Calculated properties

[MACE-MPA-0 (machine-learned potential)] Ca2 Co1 Pt3 Si4 (space group P-4m2), neutral Si-site vacancy (VSi) (site 2 of 3), 30-atom supercell, elemental reference states: defect formation enthalpy ΔHf = 1.02 eV
[MACE-MPA-0 (machine-learned potential)] Hf3Fe2Ni (space group P4/mmm), neutral Hf vacancy (next to 8 Fe), 24-atom cell, from the pure elements: defect formation enthalpy ΔHf = 3.42 eV
[mBEEF] Mo1 Re1 S8 V2 (space group Pmm2), neutral S-site vacancy (v_S) (next to 2 Re and 1 V), 24-atom supercell, elemental reference states (remark: doubtful: it includes the strain energy of another functional's geometry): defect formation enthalpy ΔHf = 2.61 eV
[SOGGA] Hg1 In2 Te2 (space group P-1), neutral Te self-interstitial (Te_i), 30-atom supercell, elemental reference states (remark: doubtful: it includes the strain energy of another functional's geometry): defect formation enthalpy ΔHf = -0.06 eV
[DFT-PBEsol] Hf5 Pt3 (space group P6_3/mcm), neutral Hf self-interstitial (Hf_i), supercell of 32 atoms, under hafnium-rich conditions: defect formation enthalpy ΔHf = 2.84 eV
[vdW-DF] Si3 Y4 (space group I-43d), neutral interstitial O atom (O_i), supercell of 28 atoms, under silicon-rich conditions (remark: doubtful: it includes the strain energy of another functional's geometry): defect formation enthalpy ΔHf = -3.76 eV
[DFT-PBEsol] MgCdZnS3 (space group Cm), neutral Mg-on-Cd antisite, 36-atom cell, from the pure elements: defect formation enthalpy ΔHf = -1.54 eV
[DFT (LDA)] Cr5 V3 (space group P4/mmm), neutral Cr-site vacancy (v_Cr) (next to 8 V), supercell of 32 atoms, under chromium-rich conditions (remark: doubtful: it includes the strain energy of another functional's geometry): defect formation enthalpy ΔHf = 3.23 eV
[hybrid DFT (HSE06)] Al1 Au1 Ni1 Zr1 (space group P-6m2), neutral Au-site vacancy (VAu), 32-atom supercell, elemental reference states (remark: doubtful: it includes the strain energy of another functional's geometry): defect formation enthalpy ΔHf = 2.23 eV
[hybrid DFT (HSE06)] Ge3 Hf1 N8 Si2 (space group C2/m), neutral Si antisite on the Ge site (SiGe) (6-fold site), 28-atom supercell, elemental reference states (remark: doubtful: it includes the strain energy of another functional's geometry): defect formation enthalpy ΔHf = -2.36 eV
[DFT (r2SCAN)] Bi1 Cl1 O3 Se1 (space group P2_12_12_1), neutral O self-interstitial (O_i), 24-atom supercell, elemental reference states: defect formation enthalpy ΔHf = 0.71 eV
[PET-OMat-S (machine-learned potential)] ordered Mg0.25Cd0.25Zn0.5Te (space group Pm), neutral Zn antisite on the Cd site (ZnCd), 32-atom supercell, elemental reference states: defect formation enthalpy ΔHf = -0.06 eV
[hybrid DFT (HSE06)] Cr2 Mn3 V4 (space group P-3m1), neutral vanadium antisite on the Cr site, 36-atom supercell, elemental reference states (remark: doubtful: it includes the strain energy of another functional's geometry): defect formation enthalpy ΔHf = -1.03 eV
[r2SCAN+rVV10+SOC] C1 N5 Nb4 Ta2 (space group P-6m2), neutral Nb antisite on the Ta site (NbTa), 48-atom supercell, elemental reference states (remark: doubtful: it includes the strain energy of another functional's geometry): defect formation enthalpy ΔHf = 0.04 eV
[r2SCAN+SOC] Mg4LaZn8 (space group C2/m), neutral Zn-on-Mg antisite (site 1 of 2), 26-atom cell, from the pure elements (remark: doubtful: it includes the strain energy of another functional's geometry): defect formation enthalpy ΔHf = 0.09 eV
[DFT (r2SCAN)] ordered Mg0.5Zn0.5S0.25Te0.75 (space group Pm), neutral Mg-site vacancy (VMg) (next to 4 Te), 32-atom supercell, elemental reference states: defect formation enthalpy ΔHf = 3.71 eV
[hybrid DFT (HSE06)] C4 Hf5 N2 Ta1 (space group P-3m1), neutral N-site vacancy (VN), 36-atom supercell, elemental reference states (remark: doubtful: it includes the strain energy of another functional's geometry): defect formation enthalpy ΔHf = 3.00 eV
[PET-OMat-S (machine-learned potential)] ordered GaAs0.25Sb0.75 (space group P-4m2), neutral interstitial Cu atom (Cu_i), 32-atom supercell, elemental reference states: defect formation enthalpy ΔHf = 1.14 eV
[DFT (r2SCAN)] Al2 La3 O9 Ti1 (space group Cmmm), neutral La-site vacancy (VLa) (site 2 of 2), 30-atom supercell, elemental reference states: defect formation enthalpy ΔHf = 6.08 eV
[DFT (LDA)] ordered GaTe0.25Se0.75 (space group Pmn2_1), neutral Te-site vacancy (VTe), 32-atom supercell, elemental reference states (remark: doubtful: it includes the strain energy of another functional's geometry): defect formation enthalpy ΔHf = 2.66 eV
[MACE-MPA-0 (machine-learned potential)] Hf2 Se3 (space group R-3), neutral Hf-site vacancy (VHf) (site 1 of 3), supercell of 30 atoms, under selenium-rich conditions: defect formation enthalpy ΔHf = -3.13 eV
[DFT-PBEsol] Pd9 Ti2 Y1 (space group P4/mmm), neutral Ti antisite on the Pd site (TiPd) (site 2 of 4), 24-atom supercell, elemental reference states: defect formation enthalpy ΔHf = 0.94 eV
[SevenNet-l3i5 (machine-learned potential)] Al1 Sr1 (space group Cmcm), neutral Al-site vacancy (VAl) (4-fold site), supercell of 32 atoms, under aluminum-rich conditions: defect formation enthalpy ΔHf = 1.11 eV
[DFT-PBEsol] Al1 Ni1 Ti2 (space group I4/mmm), neutral Al antisite on the Ni site (AlNi), 32-atom supercell, elemental reference states (remark: doubtful: it relaxed to a cell whose proportions differ from the given one's by over 8%): defect formation enthalpy ΔHf = 0.84 eV
[r2SCAN+rVV10] Cu2 Ni1 (space group P-3m1), neutral Ni-site vacancy (VNi), supercell of 27 atoms, under copper-rich conditions: defect formation enthalpy ΔHf = 1.64 eV
[DFT (r2SCAN)] Ba1 Ga6 Zn2 (space group P4/mmm), neutral Zn-site vacancy (VZn), 36-atom supercell, elemental reference states: defect formation enthalpy ΔHf = 0.90 eV
[DFT-PBEsol] HfZrAs2S2 (space group C2), neutral Hf vacancy, 30-atom cell, from the pure elements: defect formation enthalpy ΔHf = 5.78 eV
[DFT-PBEsol] Ca1 La6 Te8 (space group I4/mmm), neutral interstitial H atom (H_i), 30-atom supercell, elemental reference states: defect formation enthalpy ΔHf = -0.03 eV
[DFT-PBEsol] Al5 Mg1 Pt1 (space group P4/mmm), neutral Al antisite on the Mg site (AlMg), 28-atom supercell, elemental reference states: defect formation enthalpy ΔHf = 0.29 eV
[DFT-PBEsol] Ge1 Ta1 V1 (space group P4/nmm), neutral Ge antisite on the vanadium site (Ge_V), 24-atom supercell, elemental reference states: defect formation enthalpy ΔHf = 1.32 eV
[PET-OMAD-S (machine-learned potential)] Hf1 S9 Se1 Sn4, neutral Se antisite on the S site (SeS) (site 3 of 9) in a sheet, 30-atom supercell, elemental reference states: defect formation enthalpy ΔHf = 0.25 eV
[DFT-PBEsol] CaMnF6 (space group R-3), neutral Mn-on-Ca antisite, 32-atom cell, from the pure elements: defect formation enthalpy ΔHf = 4.80 eV